First-principles data

InGaZnO4 (amorphous), O atom (bonded to 1 Ga and 3 Zn at 1.85 to 2.13 Å), defect-free, quenched sample 6 by LAK on r²SCAN geometries (remark: such values missed their lab check; a learned potential made the glass) => quadrupole coupling C_Q of ¹⁷O -2.56 MHz
monoclinic hafnium oxide, (Mg_Hf–V_O) defect complex, in its lowest form at each charge by HSE06 (remark: its two charges lie on unlike sites or axes; not checked against measurements) => transition level above valence band (-1/-2) 4.99 eV, pressure coefficient of the transition level's height above the valence band (-1/-2) 7 meV/GPa, pressure coefficient of the transition level's depth below the conduction band (-1/-2) -6 meV/GPa
gas-phase dissociation Bi(vinyl)3⁻ → Bi(vinyl)2⁻ + C2H3 by ωB97M-V//ωB97X-D3(BJ) (remark: not checked against measurements; the ion is at best metastable) => dissociation energy at 0 K 0.87 eV
Mo((CH3)3CN)(NH2) adsorbed on Mo/N-terminated β-Mo2N(001) by rev-vdW-DF2 (remark: the program warned about an electronic state) => shortest bond from adsorbate Mo to surface Mo 2.63 Å, shortest bond from adsorbate N to surface Mo 2.06 Å, C-C bond length within the adsorbate 1.54 Å, longest Mo-N bond length within the adsorbate 2.10 Å, C-N bond length within the adsorbate 1.46 Å